Calculated properties

formula & symmetry & case & functional & remark & result \\
\hline
Sn2CuCo (11-20) surface & P-6m2, no. 187 & 10.0 Å thin film & PET-OMat-S (machine-learned potential) & - & specific surface energy 1.02 J/m² \\
Ti2FeRh5B2 & P4/mbm & neutral Ti vacancy, 40-atom cell, from the pure elements & HSE06 & doubtful: it includes the strain energy of another functional's geometry & ΔE_f 2.84 eV \\